| formula | symmetry | case | method | remark | result |
|---|---|---|---|---|---|
| rock-salt lead monotelluride | - | Bi dopant on a Pb site | r2SCAN+rVV10 with HSE06 band edges | further charges may be stable | (+/0) donor level above the valence band 1.15 eV; (+/0) donor level below the conduction band 0.00 eV |
| LuNi4Au(1 0 0) | F-43m | terminated by half a plane of Au, with 2 Ni beneath | r2SCAN | - | WF 4.73 eV |
| BiScO4(0 1 0) | Cmmm | O-terminated, with BiScO2 beneath | r2SCAN | - | displacement of surface oxygen atoms away from the middle of the slab 0.04 Å |
| B4 zinc monoxide | - | interstitial Na atom | r2SCAN with HSE06 band edges | - | (+/0) donor level below the conduction band 0.03 eV |
| cubic potassium hexachlorotellurate(IV) | Fm-3m | (2 1 1) surface plane, terminated by half a plane of Cl, with KTeCl (out of K2TeCl2) and 4 Cl beneath, from the bulk band edges | HSE06 | - | electron affinity χ 3.48 eV |
| RbCu2VS4 | Ama2 | Rb antisite on the Cu site, 4a position (0, 0, 0.26), optimal growth conditions for forming this defect | r2SCAN with HSE06 band edges | - | defect formation energy E^f for a mid-gap Fermi level 1.43 eV |
| chalcopyrite BeGeN2 | - | Be vacancy | HSE06 | - | (0/-) acceptor level above the valence band 1.14 eV; (0/-) acceptor level below the conduction band 3.32 eV; (-/2-) double acceptor level above the valence band 1.82 eV; (-/2-) double acceptor level below the conduction band 2.64 eV |
| cinnabar (HgS) | P3221 | (10-12) surface, ending in S over Hg | r2SCAN+rVV10 | - | displacement of surface sulfur atoms away from the middle of the slab 0.66 Å |
| C10H8CdClN3O2(0 1 0) | P-1 | Cl-terminated, with 2 H beneath, from the bulk band edges | HSE06 | - | E_vac − E_VBM 7.11 eV |
| ZrCu4Ag | F-43m | dilute Si solute | r2SCAN | it replaces Cu; with a chemical potential of -0.18 eV for the replaced atom | solution energy relative to the elemental solute -1.04 eV |
| InGeTe2 | R-3m | (10-14) surface, ending in InGeTe2 over InGeTe2 | r2SCAN+rVV10 | - | WF 4.45 eV |
| sphalerite-type cadmium(II) telluride | - | Te vacancy paired with the Cd vacancy | r2SCAN | - | (2+/0) transition level above the valence band -0.20 eV |